Calculations on RbLi2BiBr6 in R-3 with SCAN+rVV10 yield an enthalpy of formation of -1.56 eV atom⁻¹.
Calculations on TaWTi intermetallic in Amm2, #38 with PBEsol yield an enthalpy of formation of -0.02 eV atom⁻¹.
Calculations on BaGeP2 in I-42d, #122 with SevenNet-0 (machine-learned potential) yield an enthalpy of formation of -0.62 eV atom⁻¹.
Calculations on ordered CdSe0.75Te0.25 in Cmmm, #65 with r²SCAN+SOC yield an enthalpy of formation of -0.57 eV atom⁻¹.
With LDA, we obtain for Al5As3Se3 in Pmm2, #25 an enthalpy of formation of -0.65 eV atom⁻¹.
Calculations on hafnium titanium selenide (HfTi2Se6) in P-31m, #162 with r²SCAN+rVV10 yield an enthalpy of formation of -1.38 eV atom⁻¹.
Calculations on magnesium yttrium aluminum germanide (MgYAlGe2) in P3m1, #156 with MACE-MPA-0 (machine-learned potential) yield an enthalpy of formation of -0.47 eV atom⁻¹.
With LDA, we obtain for TaVCN in P-3m1, #164 an enthalpy of formation of -0.94 eV atom⁻¹.
Calculations on RhNiZn2 intermetallic in P4/mmm, #123 with RPA@r²SCAN yield an enthalpy of formation of -0.37 eV atom⁻¹.
With PBEsol, we obtain for Cd4MnSeTe4 in R3m, #160 (remark: not the ground state) an enthalpy of formation of -0.31 eV atom⁻¹.
With r²SCAN+D3(BJ)-ATM, we obtain for ordered Cs1.5Li1.5Bi in R-3m, #166 an enthalpy of formation of -0.57 eV atom⁻¹.
With WC, we obtain for BaYAgSe3 in Cmcm an enthalpy of formation of -1.67 eV atom⁻¹.